{"formula": "bare tetragonal SrTiO3(001), SrO-ended", "case": "ordered monolayer of the sulfonic acid C8H18O3S (R-SO3H → RSO3* + H*, R = octyl, H* on a surface anion), 2.2 molecules per nm², 2 per cell", "xc": "rev-vdW-DF2", "number of gauche defects in the chains [per cell]": 0, "average number of bonds anchoring the adsorbate to the surface [per molecule]": 3, "bond length ⟨r(O_mol–Sr_surf)⟩ [angstrom]": 2.66}
{"formula": "bare GaN(10-10) surface", "case": "ordered monolayer of the amine C18H39N (R-NH2 → RNH2*, R = octadecyl), 2.43 molecules per nm², 2 per cell", "xc": "rev-vdW-DF2", "remark": "protons moved, so the layer isn't quite the equation's product", "number of gauche defects in the chains [per cell]": 0, "average number of bonds anchoring the adsorbate to the surface [per molecule]": 1, "bond length ⟨r(N_mol–Ga_surf)⟩ [angstrom]": 1.88}
{"formula": "bare Rh(111)", "case": "ordered monolayer of the sulfonic acid C18H38O3S (R-SO3H → RSO3* + ½ H2, R = octadecyl), 3.22 molecules per nm², 1 per cell", "xc": "rev-vdW-DF2", "number of gauche defects in the chains [per cell]": 0, "average number of bonds anchoring the adsorbate to the surface [per molecule]": 2, "bond length ⟨r(O_mol–Rh_surf)⟩ [angstrom]": 2.11}
{"formula": "uncoated rutile-phase GeO₂(110)", "case": "ordered monolayer of the sulfonic acid C18H38O3S (R-SO3H → RSO3* + H*, R = octadecyl, H* on a surface anion), 4.2 molecules per nm², 3 per cell", "xc": "rev-vdW-DF2", "remark": "sensitive to the slab's thickness; not every molecule is bonded to the surface; protons moved, so the layer isn't quite the equation's product", "number of gauche defects in the chains [per cell]": 0, "average number of bonds anchoring the adsorbate to the surface [per molecule]": 1.33, "bond length ⟨r(O_mol–Ge_surf)⟩ [angstrom]": 2.03}
{"formula": "4H-SiC(0001), with one OH on each top Si atom", "case": "ordered monolayer of the silanetriol C6H7F9O3Si (O-H* + R-Si(OH)3 → O-Si(OH)2R* + H2O, R = 1H,1H,2H,2H-perfluorohexyl), 3.49 molecules per nm², 2 per cell", "xc": "rev-vdW-DF2", "remark": "on the hexagonally stacked one of this polytype's two terraces; the silanes aren't cross-linked", "number of gauche defects in the chains [per cell]": 0, "average number of bonds anchoring the adsorbate to the surface [per molecule]": 1, "bond length ⟨r(Si_mol–O_surf)⟩ [angstrom]": 1.64}
{"formula": "(111) face of bare nickel", "case": "ordered monolayer of the carboxylic acid C12H25NO2 (R-COOH → RCOO* + ½ H2, R = 11-aminoundecyl), 3.85 molecules per nm², 1 per cell", "xc": "rev-vdW-DF2", "number of gauche defects in the chains [per cell]": 0, "average number of bonds anchoring the adsorbate to the surface [per molecule]": 2, "bond length ⟨r(O_mol–Ni_surf)⟩ [angstrom]": 1.94}
{"formula": "hydrogen-terminated silicon (110) surface with a single hydrogen atom on every outermost silicon atom", "case": "ordered monolayer of the alkene C12H7F17 (Si-H* + R-CH=CH2 → Si-CH2CH2R*, R = 1H,1H,2H,2H-perfluorodecyl), 2.39 molecules per nm², 1 per cell", "xc": "rev-vdW-DF2", "number of gauche defects in the chains [per cell]": 0, "average number of bonds anchoring the adsorbate to the surface [per molecule]": 1, "C(molecule)–Si(surface) bond length [angstrom]": 1.92}
{"formula": "bare ZrN(100)", "case": "ordered monolayer of the carboxylic acid C11H5F17O2 (R-COOH → RCOO* + ½ H2, R = 1H,1H,2H,2H-perfluorodecyl), 2.73 molecules per nm², 2 per cell", "xc": "rev-vdW-DF2", "number of gauche defects in the chains [per cell]": 1, "average number of bonds anchoring the adsorbate to the surface [per molecule]": 2.5, "bond length ⟨r(O_mol–Zr_surf)⟩ [angstrom]": 2.24, "F(molecule)–Zr(surface) bond length [angstrom]": 2.64}
{"formula": "(110) face of bare niobium", "case": "ordered monolayer of the phosphonic acid C8H19O3P (R-PO(OH)2 → RPO3H* + ½ H2, R = octyl), 4.34 molecules per nm², 1 per cell", "xc": "rev-vdW-DF2", "number of gauche defects in the chains [per cell]": 0, "average number of bonds anchoring the adsorbate to the surface [per molecule]": 4, "bond length ⟨r(O_mol–Nb_surf)⟩ [angstrom]": 2.32}